formula; symmetry; functional; remark; mean electron mass [electron masses]; lab value
Ge1 Hg2 Te4; I-42m, No. 121; r2SCAN; -; 0.10; -
Cs3AgBr2 (cesium silver bromide); I4/mmm, No. 139; r2SCAN; -; 0.45; -
Sr3Be3SbAs2H3; R3; r2SCAN; -; 0.52; -
RbLuIn2I6 (rubidium lutetium indium iodide); R3, No. 146; PBEsol; doubtful; 2.06; -
KAuSe2O8; P-1; r²SCAN+D3(BJ)-ATM; doubtful; 5.37; -
Al1 Ga3 N1 P3; Pmm2, No. 25; r²SCAN+SOC; -; 0.20; -
ordered RbGaSe0.5Te1.5; C2, No. 5; r2SCAN; -; 0.37; -
Al2 Cu1 P1 S2; I-4m2, No. 119; TASK; -; 0.49; -
ordered AlP0.4As0.6; Cm, No. 8; HSE06; doubtful; 0.31; -
Pt2 S5 Se1 Zr1; P3m1, No. 156; rVV10; doubtful: the gap is so narrow that the bands may be inverted; 0.51; -
Cd2 Ge1 O4; C2/m, No. 12; LDA; -; 0.18; Cd2 Ge1 O4 (amorphous): electron mass 0.33 m_e
Se4I4BrCl3; P1; rVV10; doubtful; 0.38; -
C4 Ca1 Hg1 N4 S4; I-4, No. 82; optB88-vdW; -; 1.54; -
C3 N4 Si1; Pm, No. 6; r²SCAN+D3(BJ); -; 0.73; -
SrAg2Te2; P-3m1; r2SCAN; -; 0.14; -
ordered HfSn0.5Si0.5O4; Cmm2, No. 35; r2SCAN; -; 0.64; -